r2SCAN predicts that Al2TeO6 in P42/mnm has a self-trapping energy of the hole polaron of 0.06 eV and a depth of the hole polaron level of 1.01 eV. r2SCAN predicts that LuAP perovskite has a self-trapping energy of the hole polaron of 0.47 eV and a depth of the hole polaron level of 1.45 eV. r2SCAN gives CaAlBO₄ in No. 4 a self-trapping energy of the hole polaron of 0.96 eV, a depth of the hole polaron level of 2.52 eV and a depth of the self-trapped hole level on O of 2.52 eV. r2SCAN gives K₂ZrO₃ (potassium zirconate) in No. 62 a self-trapping energy of the hole polaron of 0.71 eV, a depth of the hole polaron level of 2.18 eV and a depth of the self-trapped hole level on O of 2.18 eV. r2SCAN+rVV10 gives (NH₄)₃NaSn₄F₁₂ in No. 1 a self-trapping energy of the hole polaron of 1.35 eV and a depth of the hole polaron level of 3.17 eV.